Simulation summary

* monoclinic CsRbNa2Cd2O4 (space group C2): r²SCAN ΔHf -1.34 eV atom⁻¹